Calculated properties

| crystal | case | theory | remark | result |
|---|---|---|---|---|
| bare TiN(100) slab | one impact of a neutral 50 eV Ar atom, incident at 75° from the normal, on a line that passes 1.63 Å from N at the top and 1.45 Å from Ti 0.2 Å below the top, slab at 0 K, depths below the host's highest atom, negative above it | r2SCAN molecular dynamics | one trajectory, not a mean | slab KE at t = 152 fs 1.61 eV; slab KE at t = 193.5 fs 1.23 eV |
| Si(100)-(2×1), with one H on each dimer atom | one impact of a neutral 50 eV Ar atom, incident at 55° from the normal, on a line that passes 1.07 Å from H 1.4 Å above the top and 1.85 Å from Si at the top, slab at 0 K, depths below the host's highest atom, negative above it | r2SCAN molecular dynamics | one trajectory, not a mean | slab KE at t = 27.7 fs 1.31 eV; slab KE at t = 32.4 fs 2.55 eV; slab KE at t = 41 fs 12.06 eV; slab KE at t = 53.2 fs 28.54 eV; slab KE at t = 96.1 fs 19.56 eV; slab KE at t = 134.6 fs 13.44 eV |
| bare α-quartz SiO2(0001), closed by siloxane bridges | one impact of a neutral 25 eV Ar atom, incident along the normal, aimed at a point 0.1 Å from the highest Si atom, on a line that passes 1.57 Å from O at the top and 1.51 Å from O 0.1 Å below the top, slab at 0 K, depths below the host's highest atom, negative above it | r2SCAN molecular dynamics | one trajectory, not a mean | slab KE at t = 57.5 fs 10.42 eV; slab KE at t = 74 fs 11.12 eV; slab KE at t = 115.4 fs 7.67 eV; slab KE at t = 530.5 fs 2.87 eV |
| rearranged configuration of F- and NH-bearing amorphous Si3N4 | one impact of a neutral 5 eV O atom, incident along the normal, aimed at a point 0.1 Å from the highest Si atom, on a line that passes 0.69 Å from F 0.6 Å above the top and 0.10 Å from Si 0.8 Å below the top, slab at 0 K, depths below the host's highest atom, negative above it | r2SCAN molecular dynamics | the total energy wasn't well conserved; one trajectory, not a mean; a learned potential made the glass | slab KE at t = 1.2 fs 0.00 eV; slab KE at t = 9.3 fs 0.00 eV; slab KE at t = 17.4 fs 0.07 eV; slab KE at t = 29.9 fs 1.10 eV; slab KE at t = 44.9 fs 1.62 eV; slab KE at t = 56.9 fs 2.19 eV |
| AlN(0001), with NH2 on three in four of the top Al atoms and NH3 on the rest | one impact of a neutral 25 eV Ar atom, incident along the normal, aimed at a point 0.1 Å from the highest Al atom, on a line that passes 0.75 Å from H 0.6 Å above the top and 0.90 Å from H 0.5 Å above the top, slab at 0 K, depths below the host's highest atom, negative above it | r2SCAN molecular dynamics | the total energy wasn't well conserved; one trajectory, not a mean | slab KE at t = 1.2 fs 0.00 eV; slab KE at t = 7.1 fs 0.00 eV; slab KE at t = 13 fs 0.16 eV; slab KE at t = 20.3 fs 4.05 eV; slab KE at t = 32.4 fs 13.60 eV; slab KE at t = 56.9 fs 9.83 eV |
| bare Mo(110) surface | one impact of a neutral 50 eV Ar atom, incident at 75° from the normal, on a line that passes 1.79 Å from Mo at the top and 1.24 Å from Mo at the top, slab at 0 K, depths below the host's highest atom, negative above it | r2SCAN molecular dynamics | one trajectory, not a mean | slab KE at t = 0.8 fs 0.00 eV; slab KE at t = 5 fs 0.00 eV; slab KE at t = 9.2 fs 0.00 eV; slab KE at t = 13.4 fs 0.00 eV; slab KE at t = 17.6 fs 0.00 eV; slab KE at t = 21.7 fs 0.00 eV |
| pristine (100)-oriented Si0.5Ge0.5 surface with p(2×2)-ordered asymmetric dimers | one impact of a neutral 35 eV Ar atom, incident along the normal, aimed at a point 0.1 Å from the highest Si atom, on a line that passes 0.10 Å from Si 0.9 Å below the top and 1.97 Å from Ge 3.1 Å below the top, slab at 0 K, depths below the host's highest atom, negative above it | r2SCAN molecular dynamics | one trajectory, not a mean | slab KE at t = 1 fs 0.00 eV; slab KE at t = 6 fs 0.00 eV; slab KE at t = 11 fs 0.00 eV; slab KE at t = 16.1 fs 0.03 eV; slab KE at t = 21.7 fs 2.61 eV; slab KE at t = 23 fs 6.41 eV |
| F-bearing amorphous Al2O3, rearranged | one impact of a neutral 25 eV Ar atom, incident along the normal, on a line that passes 0.41 Å from Al 1.6 Å below the top and 1.94 Å from O 0.8 Å below the top, slab at 0 K, depths below the host's highest atom, negative above it | r2SCAN molecular dynamics | one trajectory, not a mean; a learned potential made the glass | slab KE at t = 55.7 fs 11.29 eV; slab KE at t = 80.2 fs 9.49 eV; slab KE at t = 103.1 fs 7.58 eV; slab KE at t = 126.6 fs 8.11 eV; slab KE at t = 174.5 fs 7.90 eV; slab KE at t = 198.5 fs 7.97 eV |
| bare W(100) surface | one impact of a neutral 25 eV He atom, incident along the normal, on a line that passes 1.16 Å from W at the top and 1.63 Å from W at the top, slab at 0 K, depths below the host's highest atom, negative above it | r2SCAN molecular dynamics | one trajectory, not a mean | slab KE at t = 400 fs 6.63 eV |
| bare Ru(0001) surface | one impact of a neutral 75 eV Ar atom, incident along the normal, aimed at a point 0.1 Å from the highest Ru atom, on a line that passes 0.10 Å from Ru at the top and 1.48 Å from Ru 2.0 Å below the top, slab at 0 K, depths below the host's highest atom, negative above it | r2SCAN molecular dynamics | one trajectory, not a mean | slab KE at t = 552.4 fs 8.76 eV |
| clean (-111) surface of monoclinic HfO2 | one impact of a neutral 5 eV Cl atom, incident along the normal, on a line that passes 0.80 Å from O 1.2 Å below the top and 1.59 Å from Hf 1.2 Å below the top, slab at 0 K, depths below the host's highest atom, negative above it | r2SCAN molecular dynamics | the total energy wasn't well conserved; one trajectory, not a mean | slab KE at t = 83.7 fs 1.67 eV; slab KE at t = 104.7 fs 1.52 eV; slab KE at t = 146.4 fs 2.09 eV; slab KE at t = 211.6 fs 2.21 eV; slab KE at t = 322.6 fs 2.15 eV; slab KE at t = 406.6 fs 1.84 eV |
| self-supported h-BN sheet one atomic layer thick | one impact of a neutral 35 eV Ar atom, incident along the normal, aimed at a point 0.1 Å from the highest B atom, on a line that passes 0.10 Å from B at the top and 1.38 Å from N at the top, slab at 0 K, depths below the host's highest atom, negative above it | r2SCAN molecular dynamics | one trajectory, not a mean | slab KE at t = 65.9 fs 14.99 eV; slab KE at t = 107.3 fs 17.48 eV; slab KE at t = 134.6 fs 18.06 eV; slab KE at t = 175.6 fs 15.46 eV; slab KE at t = 255.8 fs 14.82 eV |
| bare Cu(111) surface | one impact of a neutral 50 eV Ar atom, incident at 55° from the normal, on a line that passes 1.03 Å from Cu at the top and 1.82 Å from Cu at the top, slab at 0 K, depths below the host's highest atom, negative above it | r2SCAN molecular dynamics | one trajectory, not a mean | slab KE at t = 100.5 fs 4.97 eV; slab KE at t = 146.4 fs 3.36 eV; slab KE at t = 188.2 fs 3.41 eV |